According to DFT-r2SCAN, rhombohedral yttrium bismuth hafnium oxide Y<sub>16</sub>BiHf<sub>15</sub>O<sub>56</sub> (No. 166) has a density of 7.51 g/cc, a ΔE vs. competing phases of 44 meV/atom and a cohesion energy of 7.40 eV atom⁻¹. At the DFT-r2SCAN level, cubic copper(I) oxide (No. 224) shows a density of 6.21 g/cc and a cohesion energy of 4.03 eV atom⁻¹. As measured, it has a density of 6 g/cm³ (293 to 298 K) and a cohesive energy of 1094.4 kJ/mol (standard enthalpy of atomisation at 298 K). According to r2SCAN+U, Y2MoO5 (Pnma) has a density of 6.46 g/cc and a ΔE vs. competing phases of 33 meV/atom. At the r2SCAN+rVV10 level, half-Heusler LiMgSb (F-43m) shows a density of 3.52 g/cc, a ΔE vs. competing phases of -87 meV/atom and a cohesion energy of 2.76 eV atom⁻¹. According to r2SCAN+rVV10, hexagonal lithium lanthanum arsenide LiLaAs (No. 187) has a density of 5.48 g/cc, a ΔE vs. competing phases of -17 meV/atom, a cohesion energy of 4.21 eV atom⁻¹ and a DOS(E<sub>F</sub>) of 0.14 per eV per atom. According to r2SCAN+rVV10, BaZn2O3 (Cmc21) has a density of 5.95 g/cc, a ΔE vs. competing phases of 11 meV/atom and a cohesion energy of 4.45 eV atom⁻¹. According to DFT-r2SCAN, orthorhombic Pd-Al compound PdAl<sub>6</sub> (No. 63) has a density of 3.97 g/cc, a ΔE vs. competing phases of 105 meV/atom, a cohesion energy of 3.86 eV atom⁻¹ and a DOS(E<sub>F</sub>) of 0.38 per eV per atom. At the DFT-r2SCAN level, PbYO (P4/nmm) shows a density of 8.22 g/cc, a ΔE vs. competing phases of 6 meV/atom, a cohesion energy of 5.59 eV atom⁻¹ and a DOS(E<sub>F</sub>) of 0.18 per eV per atom. At the DFT-r2SCAN level, monoclinic lithium orthoantimonate (No. 13) shows a density of 4.55 g/cc, a ΔE vs. competing phases of -42 meV/atom and a cohesion energy of 4.35 eV atom⁻¹. According to r2SCAN+rVV10, trigonal InGeSe<sub>3</sub> (No. 162) has a density of 5.49 g/cc, a ΔE vs. competing phases of -42 meV/atom and a cohesion energy of 3.47 eV atom⁻¹. At the DFT-r2SCAN level, hexagonal Hf-Ag compound Hf<sub>35</sub>Ag (No. 187) (no spin) shows a density of 13.21 g/cc, a cohesion energy of 6.25 eV atom⁻¹ and a DOS(E<sub>F</sub>) of 0.685 per eV per atom. At the DFT-r2SCAN level, orthorhombic scandium molybdenum oxide ScMoO<sub>4</sub> (No. 60) shows a density of 4.94 g/cc, a ΔE vs. competing phases of 51 meV/atom and a cohesion energy of 6.31 eV atom⁻¹. At the DFT-r2SCAN level, Li5ReN4 (Pmmn) shows a density of 4.26 g/cc, a ΔE vs. competing phases of -105 meV/atom and a cohesion energy of 4.23 eV atom⁻¹. According to r2SCAN+rVV10, rhombohedral thorium nitride fluoride (No. 166) has a density of 9.41 g/cc, a ΔE vs. competing phases of -118 meV/atom and a cohesion energy of 7.15 eV atom⁻¹. According to r2SCAN+rVV10, orthorhombic Sc-Pt compound Sc<sub>6</sub>Pt<sub>5</sub> (No. 71) has a density of 10.09 g/cc, a ΔE vs. competing phases of 26 meV/atom, a cohesion energy of 6.28 eV atom⁻¹ and a DOS(E<sub>F</sub>) of 0.52 per eV per atom. According to r2SCAN+rVV10, orthorhombic copper indium germanide Cu<sub>6</sub>InGe (No. 25) has a density of 9.13 g/cc, a ΔE vs. competing phases of 22 meV/atom, a cohesion energy of 3.93 eV atom⁻¹ and a DOS(E<sub>F</sub>) of 0.29 per eV per atom. According to DFT-HSE06, Cu8Ti15NbO40 (P1) has a density of 4.76 g/cc and a ΔE vs. competing phases of 68 meV/atom. According to r2SCAN+rVV10, monoclinic scandium zirconium oxide Sc<sub>3</sub>ZrO<sub>6</sub> (No. 11) has a density of 4.87 g/cc, a ΔE vs. competing phases of 59 meV/atom, a cohesion energy of 7.32 eV atom⁻¹ and a DOS(E<sub>F</sub>) of 0.06 per eV per atom. According to DFT-r2SCAN, Sr5Cr5O14 (R-3m) has a density of 5.10 g/cc, a ΔE vs. competing phases of 9 meV/atom, a cohesion energy of 5.47 eV atom⁻¹ and a DOS(E<sub>F</sub>) of 0.41 per eV per atom. According to DFT-r2SCAN, ZrTiMo (Imma) has a density of 7.04 g/cc, a ΔE vs. competing phases of 23 meV/atom, a cohesion energy of 5.39 eV atom⁻¹ and a DOS(E<sub>F</sub>) of 1.14 per eV per atom. At the DFT-r2SCAN level, tetragonal CeIrPH (No. 129) shows a density of 9.57 g/cc, a ΔE vs. competing phases of 70 meV/atom, a cohesion energy of 5.22 eV atom⁻¹ and a DOS(E<sub>F</sub>) of 0.20 per eV per atom. At the DFT-r2SCAN level, TiV2O7 (Pa-3) shows a density of 2.77 g/cc, a ΔE vs. competing phases of -20 meV/atom and a cohesion energy of 6.14 eV atom⁻¹. According to DFT-r2SCAN, rhombohedral magnesium indium tantalum oxide Mg<sub>2</sub>InTaO<sub>6</sub> (No. 146) has a density of 6.54 g/cc, a ΔE vs. competing phases of 20 meV/atom and a cohesion energy of 5.83 eV atom⁻¹. According to DFT-r2SCAN, La6PtAg5 (Cmmm) has a density of 8.00 g/cc, a ΔE vs. competing phases of 24 meV/atom, a cohesion energy of 4.05 eV atom⁻¹ and a DOS(E<sub>F</sub>) of 0.78 per eV per atom. At the DFT-r2SCAN level, rhombohedral rubidium lanthanum oxide RbLaO<sub>2</sub> (No. 166) shows a density of 5.38 g/cc, a ΔE vs. competing phases of -102 meV/atom and a cohesion energy of 5.42 eV atom⁻¹. According to DFT-r2SCAN, Sc2NpO6 (P321) has a density of 6.16 g/cc, a ΔE vs. competing phases of 39 meV/atom and a cohesion energy of 6.74 eV atom⁻¹. At the rev-vdW-DF2 level, orthorhombic niobium selenide NbSe<sub>5</sub> (No. 63) shows a density of 5.44 g/cc, a ΔE vs. competing phases of 48 meV/atom and a DOS(E<sub>F</sub>) of 0.28 per eV per atom. At the DFT-r2SCAN level, Gd2HgS4 (I-42d) shows a density of 6.00 g/cc, a ΔE vs. competing phases of 61 meV/atom and a cohesion energy of 4.59 eV atom⁻¹. At the DFT-r2SCAN level, rhombohedral TbHfON (No. 160) shows a density of 11.80 g/cc, a ΔE vs. competing phases of 233 meV/atom and a DOS(E<sub>F</sub>) of 0.23 per eV per atom. At the DFT-r2SCAN level, tetragonal Ca-La-Bi compound CaLa<sub>2</sub>Bi<sub>2</sub> (No. 127) shows a density of 7.12 g/cc, a ΔE vs. competing phases of 9 meV/atom, a cohesion energy of 3.98 eV atom⁻¹ and a DOS(E<sub>F</sub>) of 0.29 per eV per atom. At the DFT-r2SCAN level, monoclinic Sr-Ag-In compound Sr<sub>2</sub>Ag<sub>3</sub>In (No. 8) shows a density of 6.39 g/cc, a ΔE vs. competing phases of 30 meV/atom, a cohesion energy of 2.78 eV atom⁻¹ and a DOS(E<sub>F</sub>) of 0.63 per eV per atom. According to DFT-r2SCAN, rhombohedral yttrium tantalum carbide YTaC<sub>2</sub> (No. 166) has a density of 9.27 g/cc, a ΔE vs. competing phases of -13 meV/atom, a cohesion energy of 7.46 eV atom⁻¹ and a DOS(E<sub>F</sub>) of 0.14 per eV per atom.